Calculated properties

Formula; Symmetry; Case; Theory; Result
CaC2-II; C2/c; -; HSE12s; computed Eg^dir 4.110 eV
Pt2Ni3Al5; P2/m, No. 10; -; PBEsol; mean atomic volume 12.8 A^3/atom
MnNiGe4; P4/mmm, No. 123; -; PET-OMat-S (machine-learned potential); "Voigt–Reuss–Hill shear modulus 41.16 GPa; Young's modulus (Voigt–Reuss–Hill average) 109.8 GPa; elastic tensor component C11 152.9 GPa; elastic tensor component C12 106.3 GPa; elastic tensor component C13 63.68 GPa; elastic tensor component C33 223.5 GPa"
Rb2Sn2O3; R-3m, No. 166; +1.2% shear strain between [1-100] and [0001]; SevenNet-l3i5+D3(BJ) (machine-learned potential); "elastic strain energy 0.130 meV/atom; shearing stress 0.152 GPa"